DFT results

the gas-phase dissociative ionization e⁻ + Hf(OEt)4 → Hf(OEt)3⁺ + OEt + 2 e⁻ by B2GP-PLYP-D3(BJ)//ωB97X-D3(BJ) (remark: not checked against measurements; a structure keeps a stray imaginary mode) => minimum energy thermochemically required for the reaction at 0 K 10.91 eV
gaseous MoHCl3 by r2SCAN-D4//ωB97X-D3(BJ) (remark: the singlet is spin-contaminated, so the true gap may be twice this) => spin-state splitting (singlet minus triplet) 42.8 kJ mol⁻¹
reaction Al(Me-amd)(CH3)2* → Al(CH3)2* + Me-amd* on Al-terminated θ-CuAl2(001), Me-amd: N,N'-dimethylacetamidinate by RPBE//rev-vdW-DF2 => ETS − EIS, with the adsorbed reactant as initial state 0.13 eV, ETS − E(gas-phase reactant) 0.13 eV
elementary step CH3CC* + * → CH2CC* + H* on NiSi2(111) with Si termination by r2SCAN+rVV10//rev-vdW-DF2 (remark: not checked against measurements) => ΔE of reaction with adsorbates at infinite separation 0.09 eV
amorphous Ga-Zn-O with Ga:Zn = 1:5, H atom (neighbours Zn at 1.68 Å (which has 3 O), Zn at 1.75 Å (3 O); nearest O at 2.90 and 2.93 Å) at an O vacancy holding one H (charge 0; as H on metal; the missing O was bonded to 1 Ga and 2 Zn; nearest metals Zn at 1.8 Å, Zn at 2.1 Å, Zn at 2.7 Å, Zn at 2.8 Å and Ga at 2.8 Å) by LAK on r2SCAN geometries (remark: not checked against measurements; a learned potential made the glass; the structure isn't a minimum in HSE06; this form is never the stable one in HSE06) => ¹H isotropic hyperfine parameter a 5.3 MHz, principal ¹H hyperfine coupling constant of least magnitude 4.2 MHz, intermediate-magnitude principal value of the ¹H hyperfine tensor 4.9 MHz, largest-magnitude eigenvalue of the ¹H hyperfine matrix 6.8 MHz
a-InGaZnO4 at a low density of 5.24 g/cm³, O atom (bonded to 1 In and 2 Zn; 3.63 Å from the defect) at an O vacancy (charge 0; the missing O was bonded to 2 Ga and 1 Zn; nearest metals Ga at 1.7 Å, Ga at 1.8 Å, Zn at 1.9 Å, Zn at 2.9 Å and Zn at 3.6 Å) by LAK on r2SCAN geometries (remark: such values missed their lab check; a learned potential made the glass) => ¹⁷O QCC (C_Q) 3.60 MHz
inward diffusion of N at the Rh(100) surface, 1.7 N atoms/nm², from its most stable site up to 2.15 Å deep to that 2.15 to 4.3 Å deep by r2SCAN+rVV10 on rescaled rev-vdW-DF2 geometries => overall electronic energy barrier (w/o ZPVE) 2.06 eV
CH2NH* dissociation to CHNH* + H* over Si-terminated TiSi(210) (lattice constants b < c < a) by optB88-vdW//rev-vdW-DF2 (remark: the same calculation in rev-vdW-DF2 missed its lab check) => ETS − EIS, with the adsorbed reactant as initial state 0.67 eV, ETS − E(gas-phase reactant) -0.93 eV
interstitial H near the interfaces of the Si(001)/SiO2/ZrO2 stack, 1.7 Å into the amorphous SiO2 from interface 1, the upper (001) face of Si against SiO2, bonded to 1 O at charge +1, bonded to 1 Si at charge -1 by hybrid DFT (HSE06) (remark: one site in one model) => net spin magnetic moment in charge state 0 1 μ_B, IAO atomic charge of H for the defect in charge state 0 0.01 e, peak single-atom spin from Hirshfeld population analysis, on H, in the 0 charge state 0.75 μ_B
anatase TiO2 with 1 S for O in 8 formula units, stress-free, space group P1 by DD-PBE0 on r2SCAN+rVV10 geometries (remark: not checked against measurements; functionals give different space groups) => calculated electronic band gap 2.65 eV
erbium-doped tetragonal HfO2 (space group P42/nmc) with Er on 6.25% of its cation sites and compensating vacancies on 1.56% of its O sites, σ = 0, single SQS configuration, Hf30Er2O63 by r2SCAN+rVV10 => mean atomic charge of Er from Bader analysis 2.23 e, mean atomic charge of Hf from Bader analysis 2.74 e, mean atomic charge of O from Bader analysis -1.37 e
reaction Ru(cymene)(chd)* → Ru(chd)* + cymene* on Ru(0001) precovered with 10.1 H per nm², 1.59 nm² cell, chd: 1,3-cyclohexadiene, cymene: p-cymene by rev-vdW-DF2 (remark: this method missed its lab check on clean surfaces' barriers; the search may have missed a lower arrangement of the layer; the path may rise further; any barrier to entering the layer is left out; only an estimate, as no saddle converged) => ETS − E(gas-phase reactant) -0.44 eV
monoclinic zirconium dioxide (No. 14), Ba substitutional on Zr by DFT (r2SCAN) => N_unpaired (q = +2) 0.0, N_unpaired (q = +1) 1, N_unpaired (q = -1) 1, N_unpaired (q = -2) 0.0, m_loc(Ba), q = +1, PAW-sphere projection 0.02 μ_B
second intermediate in the aqueous cleavage of the Si-N bond of Si(OSi(OH)3)(OH)2-NHSiH3 (a cluster model of nitride with silica on it) by water, 3 further explicit waters, in pure water, associative path; at this point: adduct by B3LYP-D4/C-PCM => r(Si–N_leaving) 2.017 Å
a-In–Ga–Zn–O with cation ratio In:Ga:Zn = 5:1:3, Zn atom (bonded to 4 O; 2.95 Å from the defect) at an O vacancy (charge 0; the missing O was bonded to 1 Ga and 2 Zn; nearest metals Ga at 1.6 Å, Zn at 1.7 Å, Zn at 1.7 Å, Zn at 3.0 Å and Zn at 3.2 Å) by LAK on r2SCAN geometries (remark: such values missed their lab check; a learned potential made the glass) => electric quadrupole interaction constant C_Q(⁶⁷Zn) 24.5 MHz
gas-phase dissociation AuMe(PF3) → Au(PF3) + CH3 by B2GP-PLYP-D3(BJ)//ωB97X-D3(BJ) (remark: not checked against measurements) => 0 K bond dissociation energy 3.34 eV